Simulation summary

Compound & Case & Method & Remark & Result \\
\hline
atomic O adsorbed on fluorinated MgO(111), with 13.1 bridging F per nm² & adsorbate density 1.09 nm^-2 & rev-vdW-DF2//r2SCAN+rVV10 & not checked against measurements; a bond of the surface opens & adsorption energy (negative if bound) -0.91 eV; adsorption energy (against half a free O2 molecule) 2.17 eV \\
EtCpH adsorbed on Ni-terminated δ-Ni2Si(100) (axes b < a < c) & EtCpH: 1-ethylcyclopentadiene & rev-vdW-DF2 & this method missed its lab check & adsorption energy (negative if bound) -2.24 eV; formation energy (against CH4(g) and H2(g)) 4.87 eV \\
CH3NCH2 adsorbed on Si-terminated ZrSi2(021) (axes c < a < b) & - & r2SCAN+rVV10//rev-vdW-DF2 & the same calculation in rev-vdW-DF2 missed its lab check & adsorption energy (negative if bound) -1.98 eV; formation energy (against CH4(g), NH3(g) and H2(g)) 1.51 eV \\
CH$_{3}$NC(CH$_{3}$)NCH$_{2}$* on Al-terminated RuAl(100) & - & rev-vdW-DF2 & this method missed its lab check & adsorption energy (negative if bound) -3.42 eV; formation energy (against CH4(g), NH3(g) and H2(g)) 2.72 eV \\